First-principles data

Within DFT (PBE), hexagonal Ga4V5 in P63/mcm is found to have a net magnetic moment of 0.00 μB per atom. Within r2SCAN meta-GGA, trigonal Ta2YbO6 in P-31m is found to have a net magnetic moment of 0.00 μB per atom.